tetragonal MgAl$_{4}$SiAs$_{6}$ (No. 113) / r2SCAN / volume 23 Å³/atom